{"compound": "substrate-free alpha-Al2O3 film (R-3c corundum) with (01-12) orientation and 8 layers of cations", "system": "orientation referred to a 4.8 Å × 4.8 Å × 13.0 Å cell, in-plane strain εxx = εyy = +2%, uncovered faces", "method": "r2SCAN+rVV10", "remark": "not checked against measurements", "interlayer separation Δz between cation planes 1 and 2 (plane 1 at the surface, two-face average) [Å]": 1.231, "interlayer separation Δz between cation planes 2 and 3 (plane 1 at the surface, two-face average) [Å]": 2.120, "interlayer separation Δz between cation planes 3 and 4 (plane 1 at the surface, two-face average) [Å]": 1.352, "interlayer separation Δz between cation planes 4 and 5 (plane 1 at the surface, two-face average) [Å]": 2.061}
{"compound": "fragmentation of adsorbed SiBrN(CH3)2 into N(CH3)2 and SiBr adspecies on Si-terminated t-MoSi2(112)", "method": "harmonic transition-state theory on rev-vdW-DF2", "remark": "this method missed its lab check on barriers; the surface itself rearranges", "log10 of the reverse rate constant in s⁻¹ at 300 °C, per site at unit coverages": 11.0}
{"compound": "Si–N bond-breaking reaction between HF2⁻ and a cluster mimicking silicon nitride (Si(NH2)2F-NHSiH3) under aqueous conditions", "system": "+2 explicit H2O, 1 M etchant, associative route, 2nd alternative to the lowest route found", "method": "LC-ωPBE-D3(BJ)/SMD//B3LYP-D4", "remark": "this method missed its lab check; ωB97M-V's Si-N barriers are far below those from measured etch rates", "Δ‡G at 25 °C (greatest increase from the reactants or any preceding local minimum) [kJ mol⁻¹]": 62.9}
{"compound": "Ga2O3 in the amorphous phase", "system": "O atom (bonded to 3 Ga; 2.68 Å from the defect) at interstitial H (charge +1; as a hydroxyl; nearest metals Ga at 2.4 Å, Ga at 2.5 Å, Ga at 2.7 Å, Ga at 3.1 Å and Ga at 3.3 Å)", "method": "DFT (r2SCAN)", "remark": "such values missed their lab check; a learned potential made the glass; includes a lasting rearrangement of the glass", "C_Q (e²qQ/h) of ¹⁷O [MHz]": 5.94, "electric field gradient asymmetry parameter": 0.70}
{"compound": "AlRu", "space_group": "Pm-3m", "system": "molybdenum dopant on a ruthenium site", "method": "DFT (r2SCAN)", "remark": "not checked against measurements", "heat of solution of molybdenum (references: bulk Mo and bulk Ru) [eV]": 1.20}
{"compound": "CH3CH2CH3 adsorbed on the Cu(111) surface", "method": "rev-vdW-DF2", "remark": "this method missed its lab check", "adsorbate binding energy (negative = attractive) [eV]": -0.30, "E_form using CH4 gas and H2 gas as references [eV]": 1.03}
{"compound": "bare Ir(111)", "system": "N atom (bonded to 3 Ir of the surface) of adsorbed atomic N, coverage 0.98 per nm²", "method": "RPBE ΔSCF on r2SCAN+rVV10 geometries", "Fermi-referenced N 1s XPS binding energy calibrated to a single measured peak [eV]": 397.56}
{"compound": "polar orthorhombic (Pca21) ZrO2 with In on 6.25% of the cation sites and compensating vacancies on 1.56% of the O sites", "system": "(001)-oriented film, ε = +2% (biaxial), one Zr30In2O63 special quasirandom structure, monodomain, x1 along the long cell axis, x3 along P referenced to fluorite", "method": "DFT (r2SCAN)", "remark": "not checked against measurements", "e33 [C m⁻²]": -1.88, "e31 [C m⁻²]": -3.17, "e32 [C m⁻²]": -1.99, "e15 [C m⁻²]": -0.49, "e24 [C m⁻²]": 0.54}
{"compound": "gaseous AlCl3(thf)", "system": "name: trichloro(tetrahydrofuran)aluminium", "method": "binary-encounter-Bethe (BEB) theory on Hartree-Fock orbitals with an ωB97M-V threshold", "remark": "not checked against measurements", "total electron ionization cross section at 100 eV [Å²]": 21.4, "total electron ionization cross section at 200 eV [Å²]": 16.9, "total electron ionization cross section at 500 eV [Å²]": 9.89, "total electron ionization cross section at 1000 eV [Å²]": 5.98}
{"compound": "CNH adsorbed on Co/Si-terminated CoSi(100)", "method": "rev-vdW-DF2", "net Bader charge of the adsorbate [e]": -0.16, "ΔWF on adsorption, 1.17 nm² per adsorbate [eV]": -0.48, "upper end of the adsorbate's harmonic vibrational spectrum [cm-1]": 3623}
{"compound": "H_i in low-density a-InGaZnO4 (ρ = 5.53 g/cm³)", "system": "S5 (168-atom structural model)", "method": "HSE06 + transition-state theory with r2SCAN prefactors", "remark": "a learned potential made the glass; the activation energy is too high, to judge by measurements", "log10 of the defect diffusion coefficient in cm²/s at 100 °C, with the Fermi level at the CBM and trapping at charge -1": -21.4, "log10 of the defect diffusion coefficient in cm²/s at 200 °C, with the Fermi level at the CBM and trapping at charge -1": -17.2, "log10 of the defect diffusion coefficient in cm²/s at 300 °C, with the Fermi level at the CBM and trapping at charge -1": -14.5, "log10 of the defect diffusion coefficient in cm²/s at 400 °C, with the Fermi level at the CBM and trapping at charge -1": -12.6}
{"compound": "Co(acac)2 adsorbed on Si-terminated CoSi2(111)", "system": "acac: acetylacetonate", "method": "rev-vdW-DF2", "longest intra-adsorbate C-O bond length [Å]": 1.46, "d(Co–C) in the adsorbate [Å]": 1.95}
{"compound": "SiO2 glass", "system": "one CO molecule, at one cell's bottleneck, in a ring of 8 Si and 8 O atoms, centred 2.08 Å from the nearest atom of the undisturbed glass, closest contact O to O 2.57 Å, at the transition state", "method": "r2SCAN+rVV10", "remark": "a learned potential made the glass", "atoms-in-molecules (AIM) net molecular charge [e]": -0.02, "intramolecular bond length [Å]": 1.138, "max. atomic displ. (host atoms) [Å]": 0.53, "glass-network distortion energy ΔE_dist [eV]": 0.49}
{"compound": "the aqueous half-reaction [CrO3(OH)]⁻ + 2 H2O + 3 H⁺ + 3 e⁻ ⇌ [Cr(OH)4(H2O)2]⁻", "method": "LC-ωPBE-D3(BJ)/SMD//B3LYP-D4 with no outer waters", "remark": "the same calculation in ωB97M-V/SMD missed its lab check; the method's mean absolute error on like measurements is 0.44 V", "standard reduction potential E° versus the standard hydrogen electrode [V]": 0.93}
{"compound": "(2×2)-O_hcp/Ru(0001) at θ_O = 0.25", "system": "S atom (bonded to 3 Ru of the surface) of reacted COS (split into CO (on Ru) and S (on Ru)), coverage 0.99 × 10¹⁴ cm⁻²", "method": "PBEsol ΔSCF on r2SCAN+rVV10 geometries", "remark": "its lab check passed, but had no case like this; other products may be lower", "Fermi-referenced S 2p3/2 XPS binding energy calibrated to a single measured peak [eV]": 161.62}
{"compound": "Mo(110) (clean) vs. a-SiO2 (4.1 OH nm⁻²)", "system": "initial uptake of dicarbonyl(methylcyclopentadienyl)(nitrosyl)molybdenum after the inhibitor acetylacetone (enol) (100 Pa; a full layer wherever it stays), at 10 Pa precursor", "method": "transition-state theory on rev-vdW-DF2//r2SCAN+rVV10 (no better than guessing on published processes)", "remark": "this method missed its lab check on sticking probabilities; first steps on ideal surfaces, not a film's selectivity; one patch of a glass that a learned potential made; the slab has a lower form; this approach missed its lab check on selectivity; uptake on Mo(110) is rough", "log10 uptake rate on Mo(110) minus log10 uptake rate on SiO2 at 150 °C": -15.7, "log10 uptake rate on Mo(110) minus log10 uptake rate on SiO2 at 250 °C": -13.3, "log10 uptake rate on Mo(110) minus log10 uptake rate on SiO2 at 350 °C": -11.7}
{"compound": "bixbyite In2O3", "system": "hydrogen-oxygen pair (H_i–O_i), charge -1, atom: O with 1 H at 0.97 Å, 3 In at 2.19 to 2.20 Å and 3 O at 2.43 to 2.44 Å, part of the defect", "method": "PBEsol ΔSCF on r2SCAN geometries", "remark": "such values missed their lab check", "O 1s core-electron binding energy shift (ΔCEBE) relative to the pristine lattice [eV]": 0.51}
{"compound": "MoO2Cl2 adsorbed on the Mo(110) surface precovered with 10.7 × 10^14 NH/cm²", "system": "surface cell area 1.12 nm²", "method": "rev-vdW-DF2", "remark": "this method missed its lab check on clean surfaces; the layer rearranges into a higher form than its reference, and a lower one may exist", "adsorbate binding energy (negative = attractive) [eV]": -2.73}
{"compound": "freestanding ZrO2 membrane with (111) faces and 5 cation layers, derived from the monoclinic P21/c polymorph", "system": "-3% equibiaxial strain, adsorbate-free", "method": "r2SCAN+rVV10", "remark": "not checked against measurements", "interlayer separation Δz between cation planes 1 and 2 (plane 1 at the surface, two-face average) [Å]": 2.918, "interlayer separation Δz between cation planes 2 and 3 (plane 1 at the surface, two-face average) [Å]": 2.917}
{"compound": "few-layer WS2 (5 layers, AbA CaC AcA CaC AbA stacking order)", "system": "anion positions in capital letters, lowest atomic plane first", "method": "DFT-LDA", "remark": "not checked against measurements; the LDA lacks long-range dispersion", "interlayer binding energy per interface [meV Å⁻²]": 12.37}
{"compound": "CH2⁻ formation from CH2CN by gas-phase DEA with loss of neutral CN", "system": "parent molecule: cyanomethyl radical", "method": "PBE0-D3(BJ)//ωB97X-D3(BJ)", "remark": "not checked against measurements", "thermochemical reaction threshold ΔE(0 K) [eV]": 5.59}
{"compound": "wurtzite-type AlN with scandium substituted on 25% of the cation sites", "system": "(0001) thin film, +3% epitaxial strain, one Al36Sc12N48 SQS supercell, lowest unconstrained path found for ferroelectric switching of 48 f.u.", "method": "r2SCAN+rVV10", "remark": "not checked against measurements", "ΔEsw (switching barrier) [meV per formula unit]": 55.7}
{"compound": "rock salt Al0.67Sc0.33N with B on 12.5% of the cation sites", "system": "stress-free, one quasi-random Al26Sc16B6N48 cell", "method": "r2SCAN+rVV10", "cell volume divided by the number of cation sites [Å3]": 18.91}
{"compound": "Sb-doped SiGe (F-43m, 6.25% of Si sites substituted, 1.5×10²¹ cm⁻³)", "system": "ordered alloy, neutral dopants in a periodic supercell, undoped r2SCAN lattice parameters, without SOC", "method": "HSE06 on r2SCAN geometries", "remark": "not checked against measurements", "rigid-band Fermi level above the CBM of the pristine host at the same electron density [eV]": 0.370, "rigid-band DOS at EF of the host at the same n-type carrier concentration [per eV per cm³]": 6.8e+21}
{"compound": "dissociative electron attachment to gas-phase CH2FCF3 yielding CF3CH2⁻ + F", "system": "parent molecule: 1,1,1,2-tetrafluoroethane", "method": "PBE0-D3(BJ)//ωB97X-D3(BJ)", "remark": "not checked against measurements", "thermochemical reaction threshold ΔE(0 K) [eV]": 3.27}
{"compound": "one K atom on a free-standing pristine HfSe2 monolayer with the octahedral 1T structure", "system": "adatom binding site, substrate supercell of 48 atoms", "method": "HSE06+rVV10 on r2SCAN+rVV10 geometries", "remark": "the spin state depends on the k-mesh", "energy of the highest occupied state referenced to the atom-side vacuum level [eV]": -3.95, "LUMO energy referenced to vacuum at the atom-bearing face [eV]": -3.73}
{"compound": "La-substituted GaN in the zinc blende structure, with a La cation site fraction of 33.3%", "system": "relaxed lattice parameters and positions (zero stress), one Ga32La16N48 SQS, no configurational averaging", "method": "DFT (PBEsol)", "remark": "not checked against measurements; sensitive to the k-mesh or electronic state", "total energy relative to the wurtzite structure [meV per formula unit]": 40.4}
{"compound": "H interstitial in amorphous Ga-Zn-O (Ga:Zn = 5:1)", "system": "defect charge -1, H bridging Zn and Ga at 1.68 and 1.72 Å respectively, H to nearest O 2.44 Å", "method": "DFT (r2SCAN)", "remark": "a learned potential made the glass; this method's wavenumbers just missed their lab check", "highest H vibrational frequency in the harmonic approximation [cm-1]": 1597, "Bader net charge on hydrogen [e]": -0.43}
{"compound": "aqueous [Sc(OH)2(H2O)4]⁺", "system": "octahedral, singlet", "method": "B3LYP-D4/C-PCM with no outer waters", "remark": "a structure keeps a stray imaginary mode", "largest harmonic vibrational wave number ν̃ [cm-1]": 3842}
{"compound": "Ce-substituted ZrO2 with the tetragonal P42/nmc structure and an Ce cation fraction of 6.25%", "system": "relaxed lattice parameters and positions (zero stress), one Zr30Ce2O64 SQS, no configurational averaging", "method": "r2SCAN+rVV10", "remark": "this method missed its lab check", "tr(ε^S)/3 (static, relative)": 47.3, "lowest principal static dielectric constant at constant strain": 19.5, "intermediate principal clamped static permittivity ε^S": 60.2, "largest principal static relative permittivity ε^S": 62.1}
{"compound": "monoclinic HfO2", "space_group": "P2_1/c", "system": "carbon dopant on an oxygen site, C relaxed away from the three-coordinate oxygen site, resembling a vacancy–interstitial complex, +4 charge state", "method": "DFT (PBEsol)", "interatomic distance from C to its 2nd nearest Hf among the neighbours of C and of its original site [Å]": 2.56, "C–Hf stretching force constant for the 2nd nearest Hf atom among the neighbors of C and of its initial site [eV/Å²]": 1.5, "d(C–Hf) for the 3rd closest Hf neighboring C or its starting site [Å]": 2.65, "longitudinal spring constant between carbon and its 3rd nearest hafnium atom among the neighbors of its relaxed and initial positions [eV/Å²]": 3.2, "C–O distance (4th nearest O among the neighbors of C and of its original site) [Å]": 2.79, "longitudinal spring constant between carbon and its 4th nearest oxygen atom among the neighbors of its relaxed and initial positions [eV/Å²]": 0.8}
{"compound": "amorphous In-Ga mixed oxide with a molar In-to-Ga ratio of 1:1", "system": "O atom (bonded to 4 In at 2.18 to 2.30 Å), undefected host, quenched structure no. 4", "method": "DFT (r2SCAN)", "remark": "such values missed their lab check; a learned potential made the glass", "C_Q (e²qQ/h) of ¹⁷O [MHz]": 4.45, "electric field gradient asymmetry parameter": 0.26}